Simulation summary

| crystal | symmetry | system | theory | result |
|---|---|---|---|---|
| 4H-carborundum | P6₃mc, No. 186 | oxygen at the carbon position complexed with sulfur at the carbon position, 4H, q = +2, C1 defect symmetry | PBEsol at r2SCAN's lattice | average distance between the defect O atom and 2 neighboring Si atoms 1.761 angstrom |
| diamond cubic elemental silicon | - | substitutional selenium complexed with an oxygen interstitial, Cs-symmetric defect, net charge 0 | RPBE at r2SCAN's lattice | ⟨d(O–Si)⟩ (defect O, 2 neighbors, 64-site cell, 1 k-point) 1.637 angstrom |